First-principles data

| formula | symmetry | system | method | remark | result |
|---|---|---|---|---|---|
| TaMoIr2 | P4/mmm | neutral missing tantalum atom, 32-atom supercell, elemental reference states | r2SCAN | - | formation energy 4.45 eV |
| FeBiO4 | Cmmm | - | PBEsol | doubtful | bulk modulus 148 GPa |
| Ga4N3P | R3m | (11-20) surface, 8.3 Å thick film | r2SCAN+SOC | - | ionization potential 5.00 eV |
| AgNi2GaF8 | Cmmm | neutral missing nickel atom, calculated in a cell of 24 atoms | r2SCAN+rVV10 | - | net spin moment of the cell 6 μB; largest spin moment on one atom 1.809 μB |
| Er3GaO | Pm-3m | - | r2SCAN | - | calculated band gap 0.00 eV |
| SrPbZn2O2S2 | P3m1 | - | LDA | - | volume 18.4 Å³/atom |
| ZrNi2Si2 | I4/mmm | Au substituting for Ni, 1 in 10 | r2SCAN | - | lattice constant a 3.775 Å; lattice constant c 9.755 Å; mean distance from the doped site to its 4 nearest neighbours 2.412 Å; change in volume per atom 2.529 % |
| GaAlBAs3 | Cm | - | HSE06 | - | lattice constant a 12.63 Å; lattice constant b 3.766 Å; lattice constant c 5.451 Å; density 4.716 g/cm³; mean distance to the nearest neighbour 2.213 Å; β of the conventional cell 115.5 ° |
| Ca4In3 | R-3 | neutral missing calcium atom (next to 2 Ca and 6 In), calculated in a cell of 28 atoms | r2SCAN+SOC | - | density of states within about 0.4 eV of the Fermi level 0.510 states/eV per atom |
| Sc2AlInSe6 | Cm | - | rev-vdW-DF2 | doubtful: the cell and its end members may not have kept one structure | energy of mixing from ScInSe3 and ScAlSe3 in the Cmc21 structure 7.217 meV/atom |
| RbBrF2 | R-3m | - | PBEsol | - | calculated band gap 2.85 eV |
| MoCuAl4 | P4/mmm | Fe substituting for Cu, 1 in 4 | HSE06 | - | density of states within about 0.4 eV of the Fermi level 0.411 states/eV per atom; spin polarisation near the Fermi level -6.71 %; net spin moment of the cell 4.219 μB; largest spin moment on one atom 2.370 μB |
| YHOSe | P21/m | (0 1 0) surface, 11.8 Å thick film | HSE06 | - | distance between the film's outermost nuclei 11.50 Å; shortest distance between two atoms 0.960 Å |
| Hf3Zn2In | - | (101)-cut slab, thickness ≈ 12 Å, indexed as {301} in the underlying tetragonal cell, Ag substituted for the outermost Zn | HSE06 | - | work function 3.88 eV |
| ordered InP0.8Sb0.2 | Cm | - | r2SCAN | - | electron effective mass 0.05 m_e |
| MgAgCl3 | R-3 | (11-20) surface, 13.0 Å thick film | r2SCAN | - | ionization potential 7.23 eV |
| SrYCuS3 | P21/m | - | PBEsol | - | lowest optical phonon at the zone centre (negative if imaginary) 60.93 cm⁻¹ |
| ordered Sn0.5Ge2Si0.5N4 | F-43m | neutral germanium antisite on the nitrogen site (next to 3 Ge and 1 Si), 28-atom supercell, elemental reference states | PBEsol | - | formation energy 5.43 eV |
| Li3VOF5 | P1 | scandium substitutional on vanadium, 1 of 4 replaced | LDA+U | - | net spin moment of the cell 2 μB; largest spin moment on one atom 0.793 μB |
| Co6ZrSi4 | P-6m2 | neutral hydrogen in an interstitial position, calculated in a cell of 33 atoms | r2SCAN | - | largest shift of a host atom 0.119 Å |
| CaGa2Al2 | P4/nmm | (1 0 0) surface, 6.4 Å thick film | r2SCAN+rVV10 | - | work function 4.15 eV |
| Pd2PtGe2 | Cmc21 | (0 1 0) surface, 6.8 Å thick film | r2SCAN | - | work function 4.51 eV |
| lithium hexachloroiridate(IV) (Li2IrCl6) | R-3 | - | rVV10 | - | lowest optical phonon at the zone centre (negative if imaginary) 87.28 cm⁻¹ |
| RbNaHgF6 | P312 | - | PBEsol | - | lowest optical phonon at the zone centre (negative if imaginary) 44.57 cm⁻¹ |
| ordered In0.5Ga0.5P0.375As0.625 | P3m1 | - | HSE06 | - | calculated widest gap near the Fermi level 0.621 eV; calculated gap between filled and empty levels 0.621 eV |
| Tl2PdCuF6 | I4/mmm | neutral missing fluorine atom, calculated in a cell of 30 atoms | mBEEF | - | density of states within about 0.4 eV of the Fermi level 0.273 states/eV per atom |
| ScNi2Al3 | P63/mmc | Zn substituting for Ni, 1 in 16 | AM05 | - | density of states within about 0.4 eV of the Fermi level 0.436 states/eV per atom |
| Nb2GaC MAX phase | P63/mmc | (11-20) surface, 6.2 Å film | optPBE-vdW | doubtful | density of states within about 0.2 eV of the Fermi level 0.676 states/eV per atom |
| SrLa4Te5 | I4/mmm | - | r2SCAN | - | lattice constant a 4.607 Å; lattice constant c 32.73 Å; density 6.126 g/cm³; mean distance to the nearest neighbour 3.240 Å; shortest distance between two atoms 3.222 Å |
| Cd4Hg2S5Se | P3m1 | neutral neon in an interstitial position, 36-atom supercell, elemental reference states | PET-OMat-S (machine-learned potential) | - | formation energy 0.86 eV |
| ZrCo5NiSi6 | Cmm2 | - | PBEsol | - | volume 11.8 Å³/atom |
| Hf2MnIn | P4/mmm | (1 1 0) surface, 6.6 Å thick film | v2-sregTM | - | work function 4.46 eV |